Simulation summary

optB88-vdW gives orthorhombic ordered Cd0.25Zn0.75Te in Pmm2, #25 a directional harmonic mean hole mass ⟨1/mh*⟩⁻¹ of 0.192 m₀. r²SCAN predicts that the (100) surface plane of monoclinic Ca2In2Bi3 in C2/m, #12 (8.1-Å-thick slab) has a work function Φ of 3.85 eV.